{"compound": "Mg2Ga2Te2S3", "space_group": "P-3m1, trigonal", "method": "r2SCAN+SOC", "E_g (r2SCAN+SOC) [eV]": 1.37}
{"compound": "ZrNiAu", "space_group": "I4mm, tetragonal", "method": "r²SCAN", "bulk resistivity times mean free path along the axis where the product is largest [×10⁻¹⁶ Ω m²]": 17.1}
{"compound": "Ca2YMg5", "space_group": "I4/mmm, tetragonal", "method": "r²SCAN", "unscreened Drude plasma energy [eV]": 4.05, "minimum unscreened ħω_p over polarizations [eV]": 3.91, "first (lowest) plasmon energy [eV]": 10.40, "−Re(ε)/Im(ε) at a wavelength of 633 nm": 0.67, "solar absorptance of an opaque sample [%]": 34, "visible light transmission (VLT) through a 10 nm film [%]": 33}
{"compound": "MnIrO4", "space_group": "I4_1md, tetragonal", "method": "r2SCAN+U", "Re ε_r at 633 nm wavelength": 5.5, "ε_2 at 633 nm": 4.3}
{"compound": "ScMgHfZr3", "space_group": "P21/m", "method": "r²SCAN", "modulus of the Sc atomic spin moment with SO coupling [Bohr magnetons]": 0.51, "modulus of the Zr atomic spin moment with SO coupling [Bohr magnetons]": 0.10}
{"compound": "GaHfSbO6", "space_group": "P42nm", "method": "r²SCAN", "electron effective mass [m₀]": 0.38}
{"compound": "La2MgPd4Si3", "space_group": "P-4m2, tetragonal", "method": "r²SCAN", "Re ε_r at 633 nm wavelength": -1.9, "ε_2 at 633 nm": 12}
{"compound": "Y2Mo3O12", "space_group": "P-421m", "method": "r2SCAN+SOC", "hole-band spin splitting [meV]": 11, "magnitude of the conduction-band spin splitting [meV]": 0.00}
{"compound": "TlNiInBr6", "space_group": "P312, trigonal", "method": "r2SCAN+U+rVV10", "calculated minimum vertical gap between the valence and conduction bands [eV]": 2.40, "calculated band gap with SOC [eV]": 2.24}
{"compound": "SrY2Zn3", "space_group": "P4/mmm, tetragonal", "method": "r²SCAN", "ε_2^inter(0.5 eV)": 58, "ε_2^inter(0.75 eV)": 29, "ε_2^inter(1 eV)": 25, "ε_2^inter(1.25 eV)": 20, "ε_2^inter(1.5 eV)": 19, "ε_2^inter(2 eV)": 14}
{"compound": "K3Sr2MoO6", "space_group": "C2/m, monoclinic", "method": "r2SCAN+U", "per-atom electron population of the occupied K(3p) states": 5.9, "band center ε_3p − E_VBM of occupied K states [eV]": -14.13, "per-atom electron population of the occupied Mo(4d) states": 3.5, "band center ε_4d − E_VBM of occupied Mo states [eV]": -4.44, "per-atom electron population of the occupied O(2p) states": 5.2, "band center ε_2p − E_VBM of occupied O states [eV]": -2.95}
{"compound": "CaZr4Se8", "space_group": "R-3m, rhombohedral", "method": "r2SCAN+rVV10", "average Bader volume per Ca atom [Å3]": 13.4, "average Bader volume per Zr atom [Å3]": 13.7, "average Bader volume per Se atom [Å3]": 33.4}
{"compound": "Li2Hg(HF2)F4", "space_group": "C2/m, monoclinic", "method": "r²SCAN", "largest spin magnetic moment in an atom-centered sphere [Bohr magnetons]": 0.32}
{"compound": "Cu2ZrTe3", "space_group": "C2/m, monoclinic", "method": "r2SCAN+rVV10", "Pugh's ductility index (B/G)": 1.89, "longitudinal elastic wave velocity (v_l) [km s⁻¹]": 3.52, "transverse sound velocity [km s⁻¹]": 1.96, "mean acoustic wave velocity [km s⁻¹]": 2.18, "Θ_D [K]": 222, "κ_L,min [W/m·K]": 0.49}
{"compound": "cesium magnesium bromide", "space_group": "P6_3/mmc, hexagonal", "method": "r2SCAN+rVV10", "ab-plane hole mass [m₀]": 1.4, "hole effective mass along the c axis [m₀]": 2.1}
{"compound": "ZnMnFe4O8", "space_group": "F-43m, cubic", "method": "HSE06", "calculated band gap [eV]": 1.95}